According to CCSD(T)//ωB97X-D3(BJ), ScCl₃ + Si₂Cl₆ → Sc(SiCl₃)Cl₂ + SiCl₄ (silylation, gas phase) (remark: not checked against measurements; an atom bridges the metal and another atom in the product) has a reaction enthalpy at 298 K of 55.9 kJ/mol.
According to ωB97M-V//ωB97X-D3(BJ), the vapor-phase ligand metathesis of YCl₃ with SiH(CH₃)₃ giving YHCl₂ and SiCl(CH₃)₃ (remark: not checked against measurements) has a reaction enthalpy at 298 K of 112.2 kJ/mol, a Gibbs energy of reaction at 100 °C and 1 bar of 107.4 kJ/mol, a Gibbs energy of reaction at 200 °C and 1 bar of 105.4 kJ/mol, a Gibbs energy of reaction at 300 °C and 1 bar of 103.3 kJ/mol and a Gibbs energy of reaction at 400 °C and 1 bar of 101.1 kJ/mol.
At the ωB97M-V//ωB97X-D3(BJ) level, the vapor-phase oxidative addition (OA) step Ru(CO)₃ + HF → RuHF(CO)₃ (remark: this method missed its lab check on transition metals' reaction enthalpies) shows a reaction enthalpy at 298 K of -152.6 kJ/mol, a Gibbs energy of reaction at 100 °C and 1 bar of -99.3 kJ/mol, a Gibbs energy of reaction at 200 °C and 1 bar of -84.7 kJ/mol, a Gibbs energy of reaction at 300 °C and 1 bar of -70.2 kJ/mol and a Gibbs energy of reaction at 400 °C and 1 bar of -55.7 kJ/mol.
At the PBE0-D3(BJ)//ωB97X-D3(BJ) level, the vapor-phase ligand metathesis of BBr₃ with BCl₃ giving BBr₂Cl and BBrCl₂ (remark: not checked against measurements) shows a reaction enthalpy at 298 K of 0.5 kJ/mol.
At the PBE0-D3(BJ)//ωB97X-D3(BJ) level, the gas-phase conversion of WO(NH₂)₂F₂ to WO(NH₂)₃F via protonolysis by NH₃ with release of HF (remark: the same calculation in ωB97M-V missed its lab check on transition metals' reaction enthalpies) shows a reaction enthalpy at 298 K of 41.9 kJ/mol.
According to PBE0-D3(BJ)//ωB97X-D3(BJ), the protonolysis channel of the gas-phase Ga(CH₃)₃ + CH₃CH(CH₃)OH reaction leading to Ga(CH₃CH(CH₃)O)(CH₃)₂ + CH₄ has a reaction enthalpy at 298 K of -85.7 kJ/mol.
At the PW6B95-D3(BJ)//ωB97X-D3(BJ) level, the gas-phase ligand exchange HfHI3 + AlH3 → HfH2I2 + AlH2I (remark: not checked against measurements) shows a reaction enthalpy at 298 K of 50.1 kJ/mol.
According to ωB97M-V//ωB97X-D3(BJ), the gas-phase silylation Cu(iPr-amd) + Si2Cl6 → Cu(SiCl3) + SiCl3N(C(CH3)(NCH(CH3)2))(CH(CH3)2) (iPr-amd: N,N'-diisopropylacetamidinate) (remark: not checked against measurements) has a reaction enthalpy at 298 K of -107.0 kJ/mol, a Gibbs energy of reaction at 100 °C and 1 bar of -103.9 kJ/mol, a Gibbs energy of reaction at 200 °C and 1 bar of -103.9 kJ/mol, a Gibbs energy of reaction at 300 °C and 1 bar of -104.1 kJ/mol and a Gibbs energy of reaction at 400 °C and 1 bar of -104.3 kJ/mol.
According to PW6B95-D3(BJ)//ωB97X-D3(BJ), VOCl₃ + HI → V(OH)Cl₃I (addition, gas phase) (remark: not checked against measurements) has a reaction enthalpy at 298 K of 59.1 kJ/mol.
At the r2SCAN-D4//ωB97X-D3(BJ) level, the oxidative addition [Rh(Me-amd)(CO)₂] + SiH₂Cl₂ → [RhH(Me-amd)(SiHCl₂)(CO)₂] in the gas phase (Me-amd: N,N'-dimethylacetamidinate) (remark: the same calculation in ωB97M-V missed its lab check on transition metals' reaction enthalpies) shows a reaction enthalpy at 298 K of -36.1 kJ/mol.
At the PBE0-D3(BJ)//ωB97X-D3(BJ) level, the reaction in which gaseous HfF₄ and Al(N(CH₃)₂)3 swap ligands to produce gaseous Hf(N(CH₃)₂)F₃ and Al(N(CH₃)₂)2F (remark: not checked against measurements) shows a reaction enthalpy at 298 K of -2.4 kJ/mol.
At the PW6B95-D3(BJ)//ωB97X-D3(BJ) level, the protonolysis channel of the gas-phase Al(CH₃)₂Cl + CH₃C(O)OH reaction leading to Al(CH₃C(O)O)(CH₃)Cl + CH₄ shows a reaction enthalpy at 298 K of -217.3 kJ/mol.